Within r²SCAN+rVV10, nitrogen(III) fluoride [R3m] is found to have a mass per unit volume of 2.07 g/cm^3, an energy relative to the most stable decomposition products of 10 meV/atom and a cohesive energy per atom of 2.39 eV/atom.

TiHg₂ [P6/mmm] was studied in r²SCAN+rVV10, where its mass per unit volume equals 12.56 g/cm^3, its energy relative to the most stable decomposition products equals 134 meV/atom, its cohesive energy per atom equals 2.09 eV/atom and its DOS at E_F equals 0.49 per eV per atom.

Within r²SCAN+rVV10, InSn₄Bi₄Sb₃ [P3m1] is found to have a mass per unit volume of 8.03 g/cm^3, an energy relative to the most stable decomposition products of 51 meV/atom, a cohesive energy per atom of 2.91 eV/atom and a DOS at E_F of 0.34 per eV per atom.

SrLaAlHfO6 [R3] was studied in r²SCAN, where its mass per unit volume equals 7.17 g/cm^3, its energy relative to the most stable decomposition products equals 41 meV/atom and its cohesive energy per atom equals 6.87 eV/atom.

CuBeF₄ [C2/c] was studied in r²SCAN+U, where its mass per unit volume equals 3.70 g/cm^3 and its energy relative to the most stable decomposition products equals 25 meV/atom.

Sc₂GaAl [Fm-3m] was studied in r²SCAN+rVV10, where its mass per unit volume equals 4.13 g/cm^3, its energy relative to the most stable decomposition products equals 64 meV/atom, its cohesive energy per atom equals 4.34 eV/atom and its DOS at E_F equals 0.38 per eV per atom.

Na₈Pd₄TeS₇ [P1] was studied in rev-vdW-DF2, where its mass per unit volume equals 3.84 g/cm^3 and its energy relative to the most stable decomposition products equals 26 meV/atom.

Within r²SCAN+rVV10, GaSiAsSe [R3m] is found to have a mass per unit volume of 4.41 g/cm^3, an energy relative to the most stable decomposition products of 33 meV/atom and a cohesive energy per atom of 3.78 eV/atom.